Ca2Pd2Ag [Immm]; r²SCAN; Pd 4d electron count per atom (filled states) 9.6; Pd 4d-band center vs. EF (occupied states) -2.77 eV; Ag 4d electron count per atom (filled states) 9.9; Ag 4d-band center vs. EF (occupied states) -4.92 eV
Cu3Sn4 [R-3m]; r²SCAN; C11 118 GPa; C12 69.7 GPa; C13 55.1 GPa; C33 132 GPa; C44 34.9 GPa; C14 -1.9 GPa
Na3TbMo2O6 [C2/m]; r2SCAN+U shifted to the HSE06 gap; refractive index at 589 nm normal to the ab plane 1.97; refractive index na at 589 nm 2.15; refractive index for 589 nm light polarised parallel to the b-axis 2.15
Mg(VO)4(PO4)4 [P1]; r2SCAN+U; magnetic polarization J 0.070 T